Simulation summary

GFN1-xTB (tight binding) predicts that TiO2 (space group Pnma) (+3% biaxial strain in the (001) plane) (remark: doubtful: it relaxed to a cell whose proportions differ from the given one's by over 8%) has an average electron effective mass of 2.32 m_e. Experimentally, unstrained TiO2 (anatase, I41/amd) has an electron mass of 1 m_e (smallest effective mass, slightly oxygen-deficient).
revPBE predicts that Ga3NSb2 (space group I-4m2) has a cell volume per atom of 24 A^3/atom.